Calculations on conduction electrons in orthorhombic CaRhIn4 (No. 51) with HSE06 + SOC yield a Seebeck coefficient at 600 K (doping 1e+18 per cm³) of 2 μV/K, a Seebeck coefficient at 600 K (doping 1e+19 per cm³) of 2 μV/K and a Seebeck coefficient at 600 K (doping 1e+20 per cm³) of 2 μV/K. Calculations on p-type carriers in orthorhombic Sr3In4Pb (No. 63) with HSE06 + SOC yield a Seebeck coefficient at 600 K (doping 1e+18 per cm³) of 2 μV/K, a Seebeck coefficient at 600 K (doping 1e+19 per cm³) of 3 μV/K and a Seebeck coefficient at 600 K (doping 1e+20 per cm³) of 4 μV/K. Calculations on conduction electrons in trigonal bismuth monotelluride (No. 164) with HSE06 + SOC yield a Seebeck coefficient at 600 K (doping 1e+18 per cm³) of 5 μV/K and a Seebeck coefficient at 600 K (doping 1e+19 per cm³) of -1 μV/K. With HSE06 + SOC, we obtain for conduction electrons in monoclinic TlBe2F5 (No. 15) a Seebeck coefficient at 600 K (doping 1e+21 per cm³) of -47 μV/K. Calculations on electrons in Mg5Te4Se (P3m1) with HSE06 + SOC yield a Seebeck coefficient at 600 K (doping 1e+18 per cm³) of -400 μV/K, a Seebeck coefficient at 600 K (doping 1e+19 per cm³) of -203 μV/K and a Seebeck coefficient at 600 K (doping 1e+20 per cm³) of -43 μV/K. Calculations on conduction electrons in orthorhombic BaCl2·H2O (No. 62) with HSE06 + SOC yield a Seebeck coefficient at 600 K (doping 1e+18 per cm³) of -478 μV/K, a Seebeck coefficient at 600 K (doping 1e+19 per cm³) of -284 μV/K, a Seebeck coefficient at 600 K (doping 1e+20 per cm³) of -125 μV/K and a Seebeck coefficient at 600 K (doping 1e+21 per cm³) of -48 μV/K. Calculations on conduction electrons in tetragonal Ge5Te4Se (No. 139) with HSE06 + SOC yield a Seebeck coefficient at 600 K (doping 1e+18 per cm³) of 88 μV/K. Calculations on p-type carriers in rhombohedral dibismuth triselenide with HSE06 + SOC yield a Seebeck coefficient at 600 K (doping 1e+18 per cm³) of -3 μV/K. With r2SCAN + SOC, we obtain for conduction electrons in monoclinic TaS5 (No. 11) (remark: The undoped crystal's own electrons and holes change the coefficient by 10 μV/K or more up to 10²¹ per cm³ at 300 K, up to 10²¹ at 600 K and up to 10²¹ at 900 K, and the second set's often at heavier doping and lower temperature too. Those values hang on the overlap, and on giving electrons and holes the same relaxation time. r2SCAN can close a real gap. HSE06 gives these bands no gap) a Seebeck coefficient at 600 K (doping 1e+21 per cm³) of -6 μV/K. Calculations on holes in RbBiF6 (R-3) with HSE06 + SOC (remark: The holes are so heavy that they may hop rather than move in bands, which the calculation assumes) yield a Seebeck coefficient at 600 K (doping 1e+18 per cm³) of 919 μV/K, a Seebeck coefficient at 600 K (doping 1e+19 per cm³) of 721 μV/K, a Seebeck coefficient at 600 K (doping 1e+20 per cm³) of 522 μV/K and a Seebeck coefficient at 600 K (doping 1e+21 per cm³) of 324 μV/K. With HSE06 + SOC, we obtain for conduction electrons in trigonal Mg4CdTe5 (No. 156) a Seebeck coefficient at 600 K (doping 1e+18 per cm³) of -360 μV/K, a Seebeck coefficient at 600 K (doping 1e+19 per cm³) of -165 μV/K and a Seebeck coefficient at 600 K (doping 1e+20 per cm³) of -44 μV/K. With HSE06 + SOC, we obtain for p-type carriers in rhombohedral zinc tin trioxide (No. 167) a Seebeck coefficient at 600 K (doping 1e+18 per cm³) of 808 μV/K, a Seebeck coefficient at 600 K (doping 1e+19 per cm³) of 610 μV/K, a Seebeck coefficient at 600 K (doping 1e+20 per cm³) of 412 μV/K and a Seebeck coefficient at 600 K (doping 1e+21 per cm³) of 217 μV/K. With HSE06 + SOC, we obtain for p-type carriers in orthorhombic Cs2TeOF4 (No. 63) (remark: The holes are so heavy that they may hop rather than move in bands, which the calculation assumes) a Seebeck coefficient at 600 K (doping 1e+18 per cm³) of 845 μV/K, a Seebeck coefficient at 600 K (doping 1e+19 per cm³) of 646 μV/K, a Seebeck coefficient at 600 K (doping 1e+20 per cm³) of 448 μV/K and a Seebeck coefficient at 600 K (doping 1e+21 per cm³) of 247 μV/K. With HSE06 + SOC, we obtain for p-type carriers in tetragonal bismuth(V) fluoride (No. 87) (remark: The holes are so heavy that they may hop rather than move in bands, which the calculation assumes) a Seebeck coefficient at 600 K (doping 1e+18 per cm³) of 890 μV/K, a Seebeck coefficient at 600 K (doping 1e+19 per cm³) of 691 μV/K, a Seebeck coefficient at 600 K (doping 1e+20 per cm³) of 493 μV/K and a Seebeck coefficient at 600 K (doping 1e+21 per cm³) of 293 μV/K. Calculations on p-type carriers in 33R-carborundum (No. 160) with r2SCAN + SOC yield a Seebeck coefficient at 600 K (doping 1e+18 per cm³) of 694 μV/K, a Seebeck coefficient at 600 K (doping 1e+19 per cm³) of 496 μV/K and a Seebeck coefficient at 600 K (doping 1e+20 per cm³) of 300 μV/K. Calculations on p-type carriers in rhombohedral YBiO3 (No. 161) with HSE06 + SOC yield a Seebeck coefficient at 600 K (doping 1e+18 per cm³) of 798 μV/K, a Seebeck coefficient at 600 K (doping 1e+19 per cm³) of 600 μV/K, a Seebeck coefficient at 600 K (doping 1e+20 per cm³) of 401 μV/K and a Seebeck coefficient at 600 K (doping 1e+21 per cm³) of 206 μV/K.